Calculated properties

We ran LDA on cubic scandium nitride (remark: doubtful: it includes the strain energy of another functional's geometry) and found that its formation energy is -2.31 eV/atom. As measured, it has a formation enthalpy of -75 kcal/mol (298 K).
We ran PET-OMat-S+D3(BJ) (machine-learned potential) on YSc₂N₃ [#164] and found that its formation energy is -2.02 eV/atom.